First-principles data

orthorhombic AuCa₂ (space group Pnma), 197Au Mössbauer resonance by DFT (r2SCAN) => quadrupole splitting (Au) -0.74 mm/s, field gradient Vzz (Au) -6.95 ×10²¹ V/m², field gradient's asymmetry (Au) 0.01
Ba2ThIrO6 (space group Fm-3m) by DFT (r2SCAN) => sizes of spin moments (with spin-orbit coupling, Ir) 0.12 μB, net spin moment (with spin-orbit coupling) 0.26 μB per formula unit
monoclinic PdMgAgF₆ (space group C2/c) by DFT (r2SCAN) => hole mass (at 13° from [101]) 1.6 m_e, hole mass (along b) 4.0 m_e, hole mass (at 21° from [10−1]) 6.5 m_e
tetragonal ZnIrMg₆ (space group I4/mmm), 193Ir Mössbauer resonance by DFT (r2SCAN) => quadrupole splitting (Ir) -0.97 mm/s, field gradient Vzz (Ir) -6.27 ×10²¹ V/m², field gradient's asymmetry (Ir) 0.00
monoclinic AuBaSbTe₃ (space group P2₁/m), 197Au Mössbauer resonance by r2SCAN+rVV10 => quadrupole splitting (Au) 0.67 mm/s, field gradient Vzz (Au) 5.59 ×10²¹ V/m², field gradient's asymmetry (Au) 0.93
TlCuZrS3 (space group Cmcm) by GW (G₀W₀@r2SCAN) => calculated band gap 1.62 eV
trigonal MnBiLiF₆ (space group P3̄1c) by r2SCAN + spin-orbit coupling => magnetic anisotropy constant -0.27 MJ/m³, magnetic anisotropy energy -0.21 meV per magnetic atom
Fddd BaAu₂P₄(001)/F4̄3m ScAuSn(110) interface by r2SCAN+rVV10 with HSE06 band edges => valence offset (film less substrate) -0.49 eV, conduction offset (film less substrate) 0.11 eV